Simulation summary

DFT-r2SCAN run on CuTi8Sn7F48 (P4/mmm) finished: net moment = 0.00 μB per atom
G0W0 with the Bethe-Salpeter equation (from r2SCAN) run on AgHgVO4 (Imma) finished: energy of the lowest direct exciton by G0W0 and the Bethe-Salpeter equation = 2.30 eV
DFT-r2SCAN run on Zr3Ni6Al2(111) surface (Im-3m), non-spin-polarized finished: surface energy = 2.27 J/m²
DFT-r2SCAN run on Zn4ScTe6 (P-3m1) finished: net moment = 0.00 μB per atom
DFT-r2SCAN run on iridium trioxide (R-3c) finished: bulk modulus = 131 GPa
DFT-HSE06 run on Na2IrN (Cmcm) finished: calculated least direct gap = 0.31 eV, calculated band gap with spin-orbit coupling = 0.33 eV
DFT-r2SCAN run on HP-Bi2O3 (P31c) finished: density = 9.64 g/cm³, energy above competing phases = 35 meV/atom, cohesive energy = 3.87 eV/atom [experiment: Bi2O3 (P21/c): cohesive energy = 1735.6 kJ/mol, or 3.5977 eV per atom (298.15 K, enthalpy of atomisation at 298 K); Bi2O3 (α, P21/c): density = 9.2 g/cm³ (directly measured density)]
r2SCAN+rVV10 run on Cu5C3N (P3m1) finished: energy of formation = 0.26 eV per atom
DFT-r2SCAN run on RbPb26Se26F(001) surface (I4mm) finished: surface energy = 0.22 J/m²
DFT-r2SCAN run on La3ZnAlO7 (P63) finished: volume = 13.9 Å³ per atom
DFT-HSE06 run on NaTlAs4O12 (C2/m) finished: calculated band gap = 3.16 eV
DFT-HSE06 run on Gd2IrO6 (P321) finished: calculated least direct gap = 1.98 eV